- magnesium oxide, nickel substitutional on magnesium, M_tot = 1 μ_B at q = +1, M_tot = 2 μ_B at q = 0: DD-r²SCAN ΔQ in the one-dimensional configuration coordinate diagram (+1/0) 1.59 amu^½ Å, max. atomic displacement, +1/0 0.17 Å
- silicon, pair made of a substitutional germanium dopant and a substitutional nitrogen dopant, M_tot = 1 μ_B at q = 0, M_tot = 0 μ_B at q = -1: HISS ΔQ in the one-dimensional configuration coordinate diagram (0/-1) 2.88 amu^½ Å, max. atomic displacement, 0/-1 0.29 Å
- hexagonal boron nitride, carbon substitutional on nitrogen, M_tot = 1 μ_B at q = 0, M_tot = 0 μ_B at q = -1: HSE06 ΔQ in the one-dimensional configuration coordinate diagram (0/-1) 0.46 amu^½ Å, max. atomic displacement, 0/-1 0.06 Å
- gallium phosphide, niobium substitutional on gallium, M_tot = 2 μ_B at q = 0, M_tot = 1 μ_B at q = -1: HISS (remark: the spin is unsure) ΔQ in the one-dimensional configuration coordinate diagram (0/-1) 0.94 amu^½ Å, max. atomic displacement, 0/-1 0.03 Å
- beta-silicon nitride (space group #176), technetium substitutional on silicon, M_tot = 3 μ_B at q = -4, M_tot = 2 μ_B at q = -5: HSE06 (remark: one charge is never the lowest (negative U); an unsure charge correction) ΔQ in the one-dimensional configuration coordinate diagram (-4/-5) 1.40 amu^½ Å, max. atomic displacement, -4/-5 0.12 Å
- gallium arsenide, pair made of a sulfur substitutional on arsenic and hydrogen in an interstitial position, spin state with total moment 0 μB for defect charge +2 and 1 μB for defect charge +1, metastable form of the defect at charge +1: r2SCAN (remark: one charge is never the lowest (negative U); the pair isn't bound at some charges) ΔQ in the one-dimensional configuration coordinate diagram (+2/+1) 2.88 amu^½ Å, max. atomic displacement, +2/+1 0.21 Å
- cadmium telluride, antimony substitutional on cadmium, M_tot = 0 μ_B at q = +1, M_tot = 1 μ_B at q = 0: HSE06 ΔQ in the one-dimensional configuration coordinate diagram (+1/0) 10.40 amu^½ Å, max. atomic displacement, +1/0 0.76 Å
- 4H-silicon carbide, pair made of a phosphorus substitutional on silicon and a carbon-site vacancy, quasi-cubic (k) C and Si sites, total magnetic moment 0 μ_B for q = +1 and 1 μ_B for q = 0, metastable configuration for q = +1: HSE06 ΔQ in the one-dimensional configuration coordinate diagram (+1/0) 1.71 amu^½ Å, max. atomic displacement, +1/0 0.19 Å
- polar orthorhombic hafnium oxide (space group #29), nitrogen substitutional on oxygen, 3-fold Hf-coordinated O site, mean distance 2.10 Å, total magnetic moment 1 μB for q = +4 and 0 μB for q = +3: HISS (remark: it has rearranged away from the named sites; one charge is never the lowest (negative U)) ΔQ in the one-dimensional configuration coordinate diagram (+4/+3) 2.97 amu^½ Å, max. atomic displacement, +4/+3 0.18 Å
- sinoite (disilicon dinitride oxide), copper substitutional on silicon, M_tot = 3 μ_B at q = 0, M_tot = 2 μ_B at q = -1: HISS ΔQ in the one-dimensional configuration coordinate diagram (0/-1) 1.66 amu^½ Å, max. atomic displacement, 0/-1 0.13 Å
- alpha-quartz germanium dioxide, germanium-site vacancy, spin state with total moment 0 μB for defect charge 0 and 1 μB for defect charge -1, metastable form of the defect at charge -1: r2SCAN (remark: one charge is never the lowest (negative U)) ΔQ in the one-dimensional configuration coordinate diagram (0/-1) 6.67 amu^½ Å, max. atomic displacement, 0/-1 0.41 Å
- monoclinic zirconia (space group #14), iridium substitutional on zirconium, M_tot = 2 μ_B at q = +1, M_tot = 1 μ_B at q = 0: DD-r²SCAN (remark: the spin is unsure) ΔQ in the one-dimensional configuration coordinate diagram (+1/0) 1.65 amu^½ Å, max. atomic displacement, +1/0 0.12 Å
- O interstitial near the SiO₂/4H-SiC(112̄0) interface, host a-SiO₂, depth from interface 1: 0.6 Å, bonded neighbors: 2 Si at q = +2, 2 Si at q = -2: HSE06 (remark: one site in one model; a metastable level; the defect moves or rebonds away from this site; this method missed its lab check; includes rebonding) ΔQ = (Σ mi ΔR_i²)^½ between charge states +1 and 0 8.0 amu^½ Å
- H interstitial near the interface between Al₂O₃ and In-terminated InP(001), 4.4 Å into the amorphous Al2O3 from interface 1, the upper cation-terminated (001) face of InP against Al2O3, bonded to 1 O at charge +1, bonded to 2 Al at charge -1: HSE06 (remark: one site in one model; a metastable level; this method missed its lab check; includes rebonding) ΔQ = (Σ mi ΔR_i²)^½ between charge states 0 and -1 5.3 amu^½ Å
- Hf_In defect near the interface between amorphous HfO₂ and the amorphous In₂O₃ beneath it, 3.0 Å from interface 1 in a-In₂O₃, coordinated by 6 O: HSE06 (remark: one site in one model; a metastable level; the glass itself may hold the carrier; includes a wider rearrangement of the stack; involves a charge at which the stack's own anions bond to each other; not converged with the cell's size; includes rebonding) ΔQ = (Σ mi ΔR_i²)^½ between charge states +3 and +2 24.0 amu^½ Å
- gallium nitride, pair made of an iron substitutional on gallium and fluorine in an interstitial position, spin state with total moment 3 μB for defect charge +1 and 4 μB for defect charge 0, metastable form of the defect at charge +1: r2SCAN (remark: the same atoms are lower as another defect; the pair isn't bound at some charges; one charge would lose its carrier to a band) ΔQ in the one-dimensional configuration coordinate diagram (+1/0) 0.72 amu^½ Å, max. atomic displacement, +1/0 0.05 Å